{"formula": "MnRhAs", "sg": "Pnma, No. 62", "xc": "r²SCAN", "relative volume expansion due to spin polarization [%]": 15.57, "ΣM [%]": 6.67}
{"formula": "B2 iron rhodium", "xc": "r²SCAN", "relative volume expansion due to spin polarization [%]": 10.00, "ΣM [%]": 1.89}
{"formula": "LaMnFeSi2", "sg": "I-4m2, No. 119", "xc": "r²SCAN", "relative volume expansion due to spin polarization [%]": 5.65, "ΣM [%]": 1.11}
{"formula": "Sc3TiFe2Si4", "sg": "Cm", "xc": "r²SCAN", "relative volume expansion due to spin polarization [%]": 1.95, "ΣM [%]": 0.41}
{"formula": "TiMn4ZnGa2", "sg": "I41/amd, No. 141", "xc": "PBEsol", "relative volume expansion due to spin polarization [%]": 3.33, "ΣM [%]": 0.94}